Simulation summary

Q: What does PBEsol ΔSCF on r2SCAN+rVV10 geometries give for a surface Ti atom (bonded to 9 Si, and to N of the adsorbate; 2.1 Å below the adsorbate-free surface's top heavy atom) beside reacted NF3 (split into N (on Si and Ti), F (on Si) and 2 × F (on Ti)) on TiSi2(001) (Strukturbericht C54, clean surface) (adsorbed at a surface density of 0.64 × 10¹⁴ per cm²) (remark: its lab check passed, but had no case like this; the thin slab distorts; the surface is metastable, as it has a lower form; other products may be lower)?
A: The Ti 2p3/2 relative binding energy (substrate line set to zero) is 0.29 eV.

Task: estimate the RPBE ΔSCF on r2SCAN+rVV10 geometries result for a surface Ti atom (bonded to 5 N, and to O of the adsorbate; 0.1 Å below the adsorbate-free surface's top heavy atom; one of 2 alike) beside intact adsorbed acetylacetone (enol) on TiN(100) (clean surface) (adsorbed at a surface density of 0.86 × 10¹⁴ per cm²) (remark: its lab check passed, but had no case like this).
Answer: Ti 2p3/2 relative binding energy (substrate line set to zero) 0.25 eV